{"formula": "At3La", "sg": "Cmcm", "case": "two-dimensional crystal, 1 layer thick", "xc": "PET-MAD-S 1.6+D3(BJ) (machine-learned potential)", "cleavage energy E_cl [J/m²]": 0.27}
{"formula": "PS3Sn", "sg": "R-3", "case": "two-dimensional crystal, N = 2 layers", "xc": "rev-vdW-DF2", "cleavage energy E_cl [J/m²]": 0.26}
{"formula": "NbS8Zr3", "sg": "R-3m", "case": "two-dimensional crystal, 1 layer thick", "xc": "rev-vdW-DF2", "cleavage energy E_cl [J/m²]": 0.35}
{"formula": "Hf3Zr2S6Te4", "sg": "Cm", "case": "sheet, 1 layer", "xc": "rVV10", "cleavage energy E_cl [J/m²]": 0.35}
{"formula": "ClHLu", "sg": "R-3m", "case": "two-dimensional crystal, N = 2 layers", "xc": "r2SCAN+rVV10+SOC", "cleavage energy E_cl [J/m²]": 0.25}
{"formula": "Na2ZrCl6", "sg": "R-3", "case": "sheet, 1 layer", "xc": "rVV10", "cleavage energy E_cl [J/m²]": 0.20}
{"formula": "NbTe3", "sg": "Cmcm", "case": "two-dimensional crystal, N = 2 layers", "xc": "r2SCAN+D3(BJ)", "cleavage energy E_cl [J/m²]": 0.57}
{"formula": "diindium pentatelluride (In2Te5)", "sg": "C2/m", "case": "two-dimensional crystal, N = 3 layers", "xc": "rVV10", "cleavage energy E_cl [J/m²]": 0.42}
{"formula": "In8Te2Se3S3", "sg": "Cm", "case": "sheet, 2 layers", "xc": "SevenNet-l3i5+D3(BJ) (machine-learned potential)", "cleavage energy E_cl [J/m²]": 0.25}
{"formula": "PS2SeZn", "sg": "C2/m", "case": "two-dimensional crystal, N = 2 layers", "xc": "PET-OMAD-S+D3(BJ) (machine-learned potential)", "cleavage energy E_cl [J/m²]": 0.50}
{"formula": "Mo2SeTe3", "sg": "Pm", "case": "sheet, 1 layer", "xc": "rVV10", "cleavage energy E_cl [J/m²]": 0.42}
{"formula": "Bi2GeSe4", "sg": "R-3m", "case": "two-dimensional crystal, 1 layer thick", "xc": "DFT (LDA)", "cleavage energy E_cl [J/m²]": 0.26}
{"formula": "AuLaSTe", "sg": "R-3m", "case": "two-dimensional crystal, N = 2 layers", "xc": "rVV10", "cleavage energy E_cl [J/m²]": 0.41}
{"formula": "Sb6SeTe8", "sg": "C2/m", "case": "two-dimensional crystal, 1 layer thick", "xc": "r2SCAN+D3(BJ)", "cleavage energy E_cl [J/m²]": 0.32}
{"formula": "HfS4Sn", "sg": "P21/m", "case": "two-dimensional crystal, N = 2 layers", "xc": "SevenNet-0+D3(BJ) (machine-learned potential)", "cleavage energy E_cl [J/m²]": 0.36}
{"formula": "zinc indium sulfide (ZnIn2S4)", "sg": "R3m", "case": "two-dimensional crystal, 1 layer thick", "xc": "rVV10", "cleavage energy E_cl [J/m²]": 0.53}
{"formula": "MoS4V", "sg": "Cm", "case": "two-dimensional crystal, N = 2 layers", "xc": "rVV10", "cleavage energy E_cl [J/m²]": 0.53}
{"formula": "PtV2S6", "sg": "C2/m", "case": "sheet, 1 layer", "xc": "r2SCAN+D3(BJ)", "cleavage energy E_cl [J/m²]": 0.50}
{"formula": "PdS2Se4V2", "sg": "C2/m", "case": "two-dimensional crystal, N = 2 layers", "xc": "rVV10", "cleavage energy E_cl [J/m²]": 0.53}
{"formula": "Pt3TeS4Se", "sg": "R3", "case": "sheet, 1 layer", "xc": "r2SCAN+rVV10", "cleavage energy E_cl [J/m²]": 0.40}
{"formula": "Se7TaTeZr3", "sg": "Cm", "case": "two-dimensional crystal, N = 2 layers", "xc": "r2SCAN+D3(BJ)", "cleavage energy E_cl [J/m²]": 0.39}
{"formula": "Pt3S4Se4Sn", "sg": "Cm", "case": "two-dimensional crystal, N = 2 layers", "xc": "r2SCAN+D3(BJ)", "cleavage energy E_cl [J/m²]": 0.37}
{"formula": "germanium monosulfide (GeS)", "sg": "P3m1", "case": "two-dimensional crystal, N = 2 layers", "xc": "r2SCAN+rVV10", "cleavage energy E_cl [J/m²]": 0.31}
{"formula": "ClHgTe", "sg": "P-1", "case": "two-dimensional crystal, N = 4 layers", "xc": "r2SCAN+D3(BJ)", "cleavage energy E_cl [J/m²]": 0.41}
{"formula": "Li2HOCl", "sg": "P4mm", "case": "sheet, 1 layer", "xc": "SevenNet-l3i5+D3(BJ) (machine-learned potential)", "cleavage energy E_cl [J/m²]": 0.65}
{"formula": "MnRuSe2", "sg": "P-4m2", "case": "sheet, 2 layers", "xc": "rVV10", "cleavage energy E_cl [J/m²]": 0.50}
{"formula": "ZnMoO4", "sg": "C2/c", "case": "sheet, 1 layer", "xc": "r2SCAN+rVV10", "cleavage energy E_cl [J/m²]": 0.42}
{"formula": "CaClO", "sg": "C2/m", "case": "two-dimensional crystal, 1 layer thick", "xc": "r2SCAN+D3(BJ)", "cleavage energy E_cl [J/m²]": 0.22}
{"formula": "S2Sb2Te", "sg": "R3m", "case": "two-dimensional crystal, 1 layer thick", "xc": "PBEsol+D3(BJ)-ATM", "cleavage energy E_cl [J/m²]": 0.64}
{"formula": "InS4Tl5", "sg": "C2/m", "case": "two-dimensional crystal, 1 layer thick", "xc": "r2SCAN+rVV10", "cleavage energy E_cl [J/m²]": 0.44}
{"formula": "Ga3In3S2Te4", "sg": "Cm", "case": "two-dimensional crystal, N = 3 layers", "xc": "PET-MAD-S 1.6+D3(BJ) (machine-learned potential)", "cleavage energy E_cl [J/m²]": 0.26}
{"formula": "I6Mg2V", "sg": "P-31m", "case": "two-dimensional crystal, N = 2 layers", "xc": "r2SCAN+D3(BJ)", "cleavage energy E_cl [J/m²]": 0.21}